At the DFT (r2SCAN) level, an O atom (bonded to 1 In, 1 Ga and 1 Zn at 1.85 to 2.21 Å) in amorphous InGaZnO4 of low density (5.24 g/cm³) (defect-free, quenched sample 1) (remark: such values missed their lab check; a learned potential made the glass) shows a ¹⁷O quadrupolar coupling constant C_Q of 4.99 MHz and an electric field gradient asymmetry parameter of 0.42.
At the DFT (r2SCAN) level, an O atom (bonded to 3 In and 1 Zn; 3.24 Å from the defect) at interstitial H (charge -1; as H on metal; nearest metals In at 1.8 Å, In at 2.1 Å, Ga at 2.9 Å, In at 3.6 Å and In at 3.7 Å) in amorphous multicomponent oxide with In, Ga and Zn cations in a mole ratio of 10:1:1 (remark: such values missed their lab check; a learned potential made the glass; usually not the lowest form at this charge) shows a ¹⁷O quadrupolar coupling constant C_Q of 2.98 MHz and an electric field gradient asymmetry parameter of 0.20.